Calculated properties

KNiUS4 in P21/m by r2SCAN → E_form -1.24 eV/atom
Sc3RhO6 in R-3 by r2SCAN → me* (∥ ab) 3.4 m₀, electron m* (∥ c) 3.2 m₀
Rb3NpSe4 in P2/c by r2SCAN+rVV10 → me* 4.70 m₀
Na2Ag2UTe4 in C2/m by r2SCAN+rVV10 → computed energy gap including spin-orbit interaction 0.00 eV
Ni2RhSb in C2/m by r2SCAN → average Bader volume of Ni 11.3 Å³, average Bader volume of Rh 15.4 Å³, average Bader volume of Sb 16.2 Å³
DyAgSe2 in P212121 by r2SCAN → Ag–Se nearest-neighbor distance 2.71 Å, Dy–Se nearest-neighbor distance 2.85 Å
La4Pd3Ge in Pmm2 by r2SCAN → electric field gradient Vzz at Ge -5.13 ×10²¹ V/m², EFG asymmetry (Ge) 0.24, modulus of the germanium nuclear quadrupole coupling e²Qq/h 24.3 MHz, highest NQR transition frequency for Ge 4.03 MHz
K3Y2NpTe6 in C2/m by r2SCAN+rVV10 → E_form -1.59 eV/atom
Y7BCl12 in R-3 by r2SCAN+rVV10 → E_form -2.28 eV/atom
UIr2Si2 in I4/mmm by r2SCAN → average Bader volume of U 19.4 Å³, average Bader volume of Ir 20.1 Å³, average Bader volume of Si 11.5 Å³
CoRh4Ga3 in Pmmm by r2SCAN → magnetic moment per atom 0.00 μB per atom
Mn4Cu2Ga3 in P-6m2 by r2SCAN → number of electrons in occupied 4p states per Ga atom 2.9, centroid of the occupied Ga 4p PDOS (EF = 0) -3.41 eV
YPt3Zn2 in P63/mmc by r2SCAN → computed energy gap including spin-orbit interaction 0.00 eV
Mn6O7F5 in P1 by HSE06 → computed minimum vertical gap between the valence and conduction bands 3.00 eV
UCoGa in P-62m by r2SCAN → volume-normalized absorption cross section of a small nanosphere in water (400–700 nm) 11 μm²/μm³, volume-normalized absorption cross section of a small nanosphere in water (700–1350 nm) 3.3 μm²/μm³
Ca3AuSn3Bi2 in P-62m by r2SCAN+rVV10 (remark: elastically unstable) → elastic stiffness constant C11 38.9 GPa, elastic stiffness constant C12 86.1 GPa, elastic stiffness constant C13 24.7 GPa, elastic stiffness constant C33 94.2 GPa, elastic stiffness constant C44 5.8 GPa
Ca2CuAuAs2 in P-6m2 by r2SCAN → density of states at the Fermi level with spin-orbit coupling 0.016 per eV per atom
Ti2GaB2 in Cmmm by r2SCAN → average Bader volume of Ti 9.5 Å³, average Bader volume of Ga 17.1 Å³, average Bader volume of B 9.9 Å³
La6Au5Zn in Immm by r2SCAN → R at λ = 450 nm 52 %, R at λ = 550 nm 68 %, R at λ = 633 nm 59 %, R at λ = 650 nm 59 %
Cu2In2Hf3Se8 in C2/m by HSE06 → computed minimum vertical gap between the valence and conduction bands 1.32 eV, computed energy gap including spin-orbit interaction 1.17 eV, computed direct band gap with SOC 1.26 eV
Fr2PaI6 in Fm-3m by r2SCAN+rVV10 → magnetic moment per atom 0.00 μB per atom
rhodium trifluoride in Fd-3m by r2SCAN → energy above the convex hull 31 meV per atom, cohesive energy of the solid 3.80 eV/atom, volumetric mass density 3.92 g/cm³
LaYRhPd in Amm2 by r2SCAN → E_form -0.83 eV/atom
C16H19ClFN in P-1 by r2SCAN+rVV10 → electric field gradient Vzz at N -3.23 ×10²¹ V/m², EFG asymmetry (N) 0.10, modulus of the nitrogen nuclear quadrupole coupling e²Qq/h 1.60 MHz, highest NQR transition frequency for N 1.24 MHz, electric field gradient Vzz at Cl 2.94 ×10²¹ V/m², EFG asymmetry (Cl) 0.21